AsSeCl, 2D sheet by PBEsol -> electron affinity χ 4.63 eV
TaWS2Se2, 2D sheet by HSE06 (remark: doubtful) -> WF 5.95 eV
CaMgIn in P31m, Ar_i^{0}, 27-atom cell, μ_i = μ_i(pure element) by PBEsol -> formation enthalpy 3.44 eV
ordered Hg0.4Zn0.6S0.8Te0.2 in Cm by r2SCAN -> lattice constant a 7.012 angstrom, lattice parameter b 4.072 angstrom, lattice constant c 16.89 angstrom, crystal density 5.930 g cm⁻³, mean nearest-neighbor separation 2.431 angstrom, average distance between S and its 4 nearest neighbours 2.477 angstrom
NbCo2Te3 in P2_1/m, 2D sheet, N = 2 layers by HSE06 (remark: doubtful) -> WF 4.37 eV
ordered LaNi2Sb0.5As1.5 in P-4m2 by r²SCAN+SOC -> density of states N(E) averaged over approximately E_F ± 0.4 eV 0.524 states/eV per atom
La2IrPd3Ga4 in P-4m2 by r²SCAN+SOC -> density of states N(E) averaged over approximately E_F ± 0.4 eV 0.603 states/eV per atom
Ta2MoSi2 in P4/mbm, (100) surface, 6.5 Å film by PBEsol -> surface energy per unit area 2.63 J/m²
ordered Hf0.5Ti0.5S1.5Se0.5 in Cm, Te_S (site 6 of 6), sublattice concentration 1/18 by r²SCAN+D3(BJ) -> lattice constant a 13.36 angstrom, lattice parameter b 3.572 angstrom, lattice constant c 12.36 angstrom, doped-site bond distance d_avg, averaged over the 3 nearest neighbours 2.809 angstrom, change in cell volume per atom 2.008 %
ordered Hf0.8Ti0.2S0.2Se1.8 in Cm by vdW-DF3-opt1 -> formation enthalpy -1.35 eV per atom
fergusonite lanthanum orthoniobate, Hf_Nb, sublattice concentration 1/4 by LDA (remark: doubtful: the moment doesn't fit the electron count, so bands are partly filled on this k-mesh) -> net spin magnetization integrated over the cell 0.848 Bohr magnetons, largest single-site spin moment (m_max) 0.171 Bohr magnetons
L12 NbRu3 in Pm-3m, Rh_Nb, sublattice concentration 1/8 by LDA -> density of states N(E) averaged over approximately E_F ± 0.4 eV 1.061 states/eV per atom
Sc4CS3 in I4/mmm by r²SCAN+rVV10 -> density of states N(E) averaged over approximately E_F ± 0.4 eV 0.333 states/eV per atom
YHf4Co5 in P4/mmm, (110) surface, 8.9 Å thin film by HSE12s -> theoretical energy band gap 0.00 eV
Mg3AgCu2 in P4/mmm, (110) surface, 6.6 Å film by LDA -> WF 4.19 eV
CaInN in P4/nmm, (100) surface, 10.9 Å thin film by r²SCAN+D3(BJ) -> surface energy per unit area 1.15 J/m²
Ag2CuAl4 in Imm2, (010) surface, 9.6 Å thin film by HSE06 (remark: doubtful) -> density of states N(E) averaged over approximately E_F ± 0.2 eV 0.292 states/eV per atom
Cd2SnO4 in Pbam, neutral Cd interstitial, 28-atom cell by PBEsol -> theoretical HOMO-LUMO gap 0.000 eV
MgZnCdS2Se in Cc by HSE06 -> theoretical energy band gap 3.00 eV
cupric selenate in P-1, H_O (site 2 of 4), sublattice concentration 1/24 by r2SCAN -> lattice constant a 4.819 angstrom, lattice parameter b 5.123 angstrom, lattice constant c 7.448 angstrom, change in cell volume per atom 0.102 %
K2LaReN4 in I-4, (100) surface, 6.1 Å thin film by r2SCAN -> electron affinity χ 0.36 eV
ordered SnS0.2Se0.8 in C2/m, (100) surface, 6.0 Å thin film by LDA -> electron affinity χ 4.45 eV
Ta3Mo in Fm-3m by r2SCAN -> lattice constant a 6.526 angstrom, crystal density 15.27 g cm⁻³, mean nearest-neighbor separation 2.826 angstrom, shortest interatomic distance d_min 2.826 angstrom
Ta3Sn in Pm-3n, Cd_Sn, doped with 12.5% cadmium by WC -> density of states N(E) averaged over approximately E_F ± 0.4 eV 1.042 states/eV per atom
bismuth sulphide in R-3c, (0001) surface, 6.2 Å thin film by HSE12 -> theoretical energy band gap 1.91 eV; vs expt.: bulk Bi2S3 (Pnma): band gap = 1.3 eV (298 K)
Sr2Cu2HfSe5 in C2/m by HISS+SOC -> theoretical min. direct gap 1.314 eV
RbNa2AcI6 in R3 by PBE0 -> theoretical widest DOS gap near the Fermi level E_F 5.611 eV, theoretical HOMO-LUMO gap 5.611 eV
Zr2MoRh in Fm-3m, Mo_Rh^{0}, 32-atom supercell by LDA (remark: doubtful) -> density of states N(E) averaged over approximately E_F ± 0.4 eV 0.886 states/eV per atom
Mg2AgInS4 in Cm, (010) surface, 8.1 Å thin film by PBEsol -> ionization potential (IP) 5.72 eV
L21 ScNi2Ga by r2SCAN -> formation enthalpy -0.57 eV per atom
In2Ga4AlSb7 in Imm2, Te_Sb (next to 1 Ga and 3 In), sublattice concentration 1/14 by PET-OMat-S (machine-learned potential) -> ΔE_sub -0.27 eV
CaSbO4 in P-1, (100) surface, 15.4 Å thin film by HSE06 -> ionization potential (IP) 7.74 eV